Calculated properties

Task: estimate the r²SCAN result for AgGaSeS [Cc].
Answer: refractive index for light polarized at θ = 27° from z and φ = 180° from x 2.586, refractive index for light polarized along the b axis 2.648 and refractive index for light polarized at θ = 63° from z and φ = 0° from x 2.667

Task: estimate the r2SCAN+rVV10 result for InSbSe [Cm] (calculated at 600 K).
Answer: cubic force at classical thermal amplitudes (% of harmonic) 27, percent 4-phonon contribution to τ⁻¹ of heat-carrying phonons 22 and percentage contribution of tunneling to thermal conductivity 6